When gaseous TiCp(OMe)2⁻ (singlet, anion of: (cyclopentadienyl)dimethoxotitanium) is calculated with ωB97X-D3(BJ) (remark: a ground state's spin is unsure; more diffuse functions might bind the anion more; the ion is at best metastable), the shortest Ti-C distance (center to ligand) is 2.320 Å, the longest Ti-C distance (center to ligand) is 2.427 Å, the shortest Ti-O distance (center to ligand) is 1.893 Å, the longest Ti-O distance (center to ligand) is 1.904 Å, the smallest Cp-Ti-O angle is 120 degrees and the largest Cp-Ti-O angle is 127 degrees.
We ran ωB97M-V/SMD//B3LYP-D4 on the aqueous-phase hydrolysis of the Si-O linkage by water in the Si(OSiH3)(OH)F-OSiH3 cluster representing SiO2 (extra explicit H2O: 3, medium: pure water, mechanism: associative) (remark: this method missed its lab check) and found that its Gibbs energy of the product complex relative to the separated reactants (25 °C) is 20.7 kJ/mol.
We ran PBEsol on r2SCAN+rVV10 geometries on an unsupported MgO(100) film (NaCl structure, Fm-3m, 7 cation layers) (3×3 cell, bare, doped with 1 Ca for Mg per 79 Å² cell, dopants in the outermost cation layer) (remark: the same calculation in r2SCAN+rVV10 missed its lab check) and found that its segregation energy from the film's middle (negative if favorable) is -0.955 eV per Ca.
We ran scalar-relativistic r2SCAN on an isolated neutral Al–Hf atom pair (lowest-energy spin-unrestricted solution found) and found that its net number of unpaired spins (2 Å apart) is 1.
We ran r2SCAN on r2SCAN+rVV10 geometries on the reaction Si-CH3 + H2S → Si-SH + CH4 of one molecule with one Si-CH3 bond in OSG network (SiCOH) of composition Si27C18O45H54 with 1.5 silicon atoms per CH3 group (for one 1.84 Å Si–C bond selected for low product energy, attacked Si coordinated by 3 O and 1 C, leaving C by 3 H and 1 Si, at 110°, 111° and 111° to the breaking bond) (remark: barely checked against measurements; the glass is a bond-switching model; probably about 0.2 eV too low, to judge by coupled cluster on molecules) and found that its transition-state energy (relative to the free gas and the empty glass) is 2.79 eV and its activation barrier (from the molecule's lowest state beside the bond) is 2.92 eV.
We ran r2SCAN ΔSCF on r2SCAN+rVV10 geometries on a surface Mo atom (bonded to 10 Mo, and to C and O of the adsorbate; 0.1 Å above the adsorbate-free surface's top heavy atom; one of 6 alike) beside the adsorbed product of the step W(CO)5* → W(CO)4* + CO* (earlier: W(CO)6 dissociates at its bond to CO) on clean Mo(110) surface (θ = 0.89 nm⁻²) (remark: its lab check passed, but had no case like this; the product may have lower forms) and found that its core-level Mo 3d5/2 binding energy (from the Fermi level, calibrated to one measured line) is 227.81 eV, its core-level Mo 3d5/2 binding-energy shift (relative to the substrate's own line) is -0.09 eV, its initial-state part of the Mo 3d5/2 shift (relative to the substrate's own line) is 0.04 eV and its final-state (screening) part of the Mo 3d5/2 shift (relative to the substrate's own line) is -0.13 eV.
When Ruddlesden-Popper-type Ba3Ti2O7 (I4/mmm film in (001) orientation, strained -2% along both in-plane directions) is calculated with DFT-PBEsol (remark: not checked against measurements), the strain energy relative to the stress-free cell is 90.1 meV per formula unit and the mean in-plane stress (positive if tensile) is -4.9 GPa.
When V_O in TiN(001)/a-ZrO2/TiN(001) with 5.2 additional O/nm² (interface 1, 1.9 Å from the electrode's outermost plane, site bonded to 1 Ti and 2 Zr, 8.6×10¹³ /cm²) is calculated with DFT-HSE06 (remark: one site in one model; only metastable here), the number of Bader electrons that the electrode gains from the defect is 0.84.
When the gas-phase reaction HiPr-amd → CH3CH(CH3)NHC(CH3)NH + CH3CHCH2 (HiPr-amd: N,N'-diisopropylacetamidine) is calculated with r2SCAN+rVV10//PBE0-D3(BJ) (remark: not checked against measurements), the reaction enthalpy at 298 K is 78.8 kJ/mol.
When the surface step NH3* + F* → NH2* + HF* on the (0001) face of ruthenium is calculated with harmonic transition-state theory on r2SCAN+rVV10//rev-vdW-DF2 (remark: the same calculation in rev-vdW-DF2 missed its lab check on barriers; a lower minimum lies just before the saddle), the log10 of the forward rate constant in s⁻¹ (200 °C, per site at unit coverages) is 3.8, the log10 of the forward rate constant in s⁻¹ (300 °C, per site at unit coverages) is 5.3 and the log10 of the forward rate constant in s⁻¹ (400 °C, per site at unit coverages) is 6.3.
We ran DFT-PBEsol on Pd at the Cu(111)/β-Si3N4(0001) coincidence interface (one solute per 0.50 nm² of interface, lattice-matched at 9:1 surface cells with a 0° twist, mismatch strain of -0.3% and -0.3% taken up by Si3N4) (remark: not checked against measurements; an idealized interface, with no sites tried inside the Si3N4) and found that its segregation energy from a substitutional site in bulk Cu (negative if bound) (most stable site) is -0.11 eV.
We ran PBEsol on r2SCAN geometries on one impact of a neutral 50 eV Ar atom on bare Si(100), with buckled dimers (p(2×2)) (incident at 75° from the normal, on a line that passes 1.56 Å from Si at the top and 1.55 Å from Si 0.7 Å below the top, slab at 0 K) (remark: not checked against measurements; one trajectory, not a mean; too near zero to tell its sign) and found that its lasting energy change (of the relaxed slab and whatever left it, at rest, over the untouched slab and the free projectile) is -0.16 eV.
We ran DFT-r2SCAN on silicon-site phosphorus (P_Si) in zircon-type hafnium silicate (in the q = +1 charge state) (remark: such values missed their lab check) and found that its initial-state O 1s binding-energy shift from the perfect crystal (mean over 4 atoms 1.5 Å from the defect's centre) is 1.27 eV, its initial-state O 1s binding-energy shift from the perfect crystal (mean over 4 atoms 3.3 Å from the defect's centre) is 0.32 eV and its initial-state O 1s binding-energy shift from the perfect crystal (mean over 5 atoms 3.5 Å from the defect's centre) is 0.28 eV.
When an O atom (bonded to 3 In at 2.11 to 2.14 Å) in In2O3 with an amorphous structure (defect-free quenched configuration #2) is calculated with r2SCAN with semicore states (remark: such values missed their lab check; a learned potential made the glass), the quadrupole coupling C_Q of ¹⁷O is 5.00 MHz.
We ran PBE0-D3(BJ)/SMD//B3LYP-D4 on the splitting of GeF3-OSiH3 (model cluster for the oxide of SiGe) at its Ge–O bond with OH⁻ as the etchant in aqueous medium (explicit solvation by 3 further H2O, 1 mol dm⁻³ etchant, by an associative mechanism) (remark: this method missed its lab check) and found that its Gibbs energy of the fourth transition state relative to the separated reactants (Ge-O breaks, 25 °C) is -85.9 kJ/mol and its Gibbs energy of the product complex relative to the separated reactants (25 °C) is -105.7 kJ/mol.
We ran RPBE-D3//r2SCAN+rVV10 on adsorbed Cr(CO)6 on amorphous SiO2 at an OH coverage of 4.1 groups per nm² (molecular adsorbate, areal density 0.69 nm⁻²) (remark: the same calculation in r2SCAN+rVV10 missed its lab check; one small patch, and a learned potential made the glass; the surface is metastable, as it has a lower form) and found that its adsorption energy (negative if bound) is -0.68 eV.
When an O atom (bonded to 3 Hf at 2.00 to 2.13 Å; 2.8 Å from the defect's centre; 4.2 Å into the monoclinic HfO2(010) from the electrode's outer plane) at F on O's site (2.0 Å into the monoclinic HfO2(010) from the electrode's outer plane) in a stack of stack of HfO2 (monoclinic, (010) orientation) between TiN(001) electrodes with its oxygen content raised by 3.7 atoms/nm² is calculated with LAK ΔSCF on r2SCAN geometries (remark: atoms' shifts narrowly missed their lab check; one small model of the interface; the oxide's binding energies are probably too high), the core-level O 1s binding energy (from the Fermi level, calibrated to one measured line) is 530.85 eV.
We ran PBE0-D3(BJ) on the gas-phase reaction BCl2(NHiPr) → BCl2(NH2) + propene (remark: not checked against measurements) and found that its reaction enthalpy at 298 K is 85.6 kJ/mol and its reaction entropy at 298 K and 1 bar is 171 J/(mol K).
When the reaction La* + F* + Hacac(g) → La(acac)* + HF(g) at a top La atom (originally bonded to 9 F) on LaF3 (0001) (surface area of 1.33 nm² per cell) is calculated with RPBE//r2SCAN+rVV10 (remark: not checked against measurements), the reaction energy of the ligand's uptake is 0.73 eV.
When lone Hf atom on a substrate-free pristine 1H-MoSe2 single layer is calculated with RPBE on r2SCAN+rVV10 geometries (remark: not checked against measurements; the top is a crossing of two electronic states; a lower path may be missing; a trap on the path costs more to leave; the highest hop lies on one face, not in the crossing; assumes that the spin changes freely), the barrier to pass through the sheet from where it lands is 0.32 eV.
When a Ru(0001)/a-HfO2/Ru(0001) stack (at interface 2) is calculated with DFT-PBEsol (remark: one small model of the interface; the same calculation in HSE06 failed its lab check), the electron barrier from the Fermi level to the oxide's CBM is 1.89 eV.
We ran HSE06 (partly with r2SCAN force constants) + T-matrix and Boltzmann transport on Ge on Si's site in beta-Si3N4 (space group P63/m) (charge -2, Ge relaxed off the site, like an interstitial beside a vacancy, no free-carrier scattering, 1e20 defects/cm³, 300 K, relaxation-time approximation) (remark: the same calculation in r2SCAN missed its lab check on dopants that give free carriers; the defect's scattering is probably a little low; may not be converged in the phonon mesh; this method makes the pure crystal's conductivity far too high) and found that its phonon frequency (below which 50% of the heat is carried) is 2.7 THz and its phonon mean free path (below which 50% of the heat is carried) is 450 nm.
We ran ωB97X-D3(BJ) on the pre-reaction complex of the gas-phase ligand exchange AlCl3 + SiH(CH3)3 → AlHCl2 + SiCl(CH3)3 (calculated as a singlet) and found that its Si-Cl distance (bond that the reaction forms) is 3.64 Å and its Si-Cl Mayer bond order (bond that the reaction forms) is 0.03.
We ran ωB97M-V//ωB97X-D3(BJ) on IrF(CO)2⁺ → CO⁺ + IrF(CO) (gas phase) (remark: not checked against measurements; includes a large, rough spin-orbit shift) and found that its dissociation energy at 0 K is 7.06 eV.